Computed values

Zn4GeSi3N8 in P-4, No. 81, biaxial ε_∥ = +0.8%, (110) plane
functional: DFT-r2SCAN
c-axis lattice parameter: 8.481 Å
crystallographic density D_x: 5.178 g cm⁻³
mean distance to the closest neighbouring atom: 1.832 Å
shortest N nearest-neighbour distance: 1.751 Å
maximum distance from N to its first-shell neighbors: 2.055 Å
strain perpendicular to the (110) plane: -0.476 %

La2RuAlO6 in P4/mmm
functional: PET-OMat-S (machine-learned potential)
V/N: 11.8 Å³/atom

AgInPCl in P3m1, No. 156
functional: HSE06@PBE
calculated E_g^dir: 1.553 eV

Sn3Si5 (tin silicide) in Cmm2, No. 35, ε = +2% along [100], all other strain components zero
functional: DFT (LDA)
elastic strain energy: 3.808 meV/atom
uniaxial stress (tension positive): 2.526 GPa

Pt-Cu-Al compound PtCuAl4 in Cmmm, No. 65
functional: DFT-r2SCAN
E_form: -0.38 eV/atom

Cs3CuS (cesium copper sulfide) in P63/mmc, No. 194
functional: DFT-PBEsol
calculated E_g^dir: 1.779 eV

WPdGe in P-62m
functional: DFT-PBE
V/N: 15.4 Å³/atom

TaMoIn6 in P4/mmm
functional: SevenNet-l3i5 (machine-learned potential)
E_form: 0.31 eV/atom

GaAl2PAs2 in Cm, No. 8, biaxial ε_∥ = -0.75%, (001) plane
functional: DFT-PBEsol
V/N: 21.8 Å³/atom

Cd4As2Se in P-6m2
functional: DFT-r2SCAN
crystallographic density D_x: 5.429 g cm⁻³
lattice parameter a: 4.571 Å
c-axis lattice parameter: 11.47 Å
first-shell ⟨d⟩ at the Cd site: 2.681 Å

BiAs in P63/mmc
functional: DFT-PBEsol
E − E(R3m): 101.3 meV/atom

TiReSe4 (titanium rhenium selenide) in P-6m2, No. 187, under 2 GPa pressure
functional: rev-vdW-DF2
lattice parameter a: 3.393 Å
c-axis lattice parameter: 12.13 Å
crystallographic density D_x: 7.551 g cm⁻³
mean distance to the closest neighbouring atom: 2.536 Å
average nearest-neighbor distance at the 3-coordinate Se site: 2.536 Å

Ga4PN3 in P-43m, No. 215
functional: DFT (LDA)
empirically estimated Vickers hardness: 12.85 GPa
polycrystalline longitudinal elastic wave velocity v_l: 6.931 km s⁻¹
polycrystalline shear wave velocity: 3.886 km s⁻¹
elastic-constant Debye temperature T_D: 548.1 K

SrNdV2O5 (strontium neodymium vanadium oxide) in P4/mmm, No. 123
functional: PET-OMat-S (machine-learned potential)
elastic stiffness coefficient c44: 47.27 GPa
Poisson's ratio (Voigt–Reuss–Hill average): 0.327
polycrystalline longitudinal elastic wave velocity v_l: 5.993 km s⁻¹
polycrystalline shear wave velocity: 3.037 km s⁻¹
elastic-constant Debye temperature T_D: 427.6 K

MgTiTa2O8 (magnesium titanium tantalum oxide) in P2, No. 3
functional: DFT-HSE06
calculated band-gap energy: 4.44 eV

tetragonal BaO2 in I4/mmm, +2% biaxial strain in the (110) plane, other dimensions held
functional: DFT-PBE
ε_s: 24.2
lab value: unstrained BaO2 (I4/mmm): static permittivity = 10.7 (298 K, at 2 MHz)

MgCd2CuS4 (magnesium cadmium copper sulfide) in P3m1, No. 156
functional: PET-OMat-S (machine-learned potential)
lowest zone-center optical phonon frequency (negative if imaginary): 35.69 cm⁻¹

CdHgTe2 in P-4m2
functional: DFT (LDA)
bulk modulus: 47 GPa

LuFe4Ga2 in P42/mnm
functional: DFT-PBE
V/N: 14.5 Å³/atom

HfZrS4 (hafnium zirconium sulfide), sheet
functional: DFT-r2SCAN
calculated E_g^dir: 1.588 eV

GaSb in I-4m2
functional: DFT (LDA)
mean density of states in a window of roughly ±0.2 eV centred on E_F: 0.375 states/eV per atom
⟨v_F⟩: 12.35 10⁵ m/s

GaAlAsSb in R3m, No. 160, biaxial ε_∥ = +2%, (10-10) plane
functional: PBE+D3
V/N: 26.9 Å³/atom

Hf2SSe2Te in P3m1, P3m1 order with 10% unlike pairs
functional: PBE+D3(BJ)
V/N: 24.6 Å³/atom

KLaSn2Se6 in P4/mmm
functional: PW91
E_form: -0.83 eV/atom

KW3O9 (potassium tungsten oxide) in P6mm, No. 183
functional: DFT-PBEsol
calculated band-gap energy: 0.00 eV

MnAl2B6 (manganese aluminum boride) in C2/m, No. 12
functional: DFT-PBEsol
remark: doubtful
largest single-site spin moment (m_max): 1.762 μB

MgCd2PAs in P3m1, No. 156
functional: DFT-PBEsol
calculated E_g^dir: 0.197 eV

EuFe6Co6B6 (europium iron cobalt boride) in R-3m, No. 166
functional: PBE+U
E_form: -0.23 eV/atom

Mo3NbS8 in P-6m2
functional: PBE+D3(BJ)
mean density of states in a window of roughly ±0.4 eV centred on E_F: 0.190 states/eV per atom

VCuCl2F in C2/m
functional: BLYP
V/N: 19.5 Å³/atom

TiHf2NbO8 (titanium hafnium niobium oxide) in Pmmm, No. 47
functional: DFT-PBE
remark: doubtful
mean density of states in a window of roughly ±0.4 eV centred on E_F: 0.308 states/eV per atom

NbSeTe, sheet
functional: DFT (LDA)
remark: doubtful
vacuum work function: 5.57 eV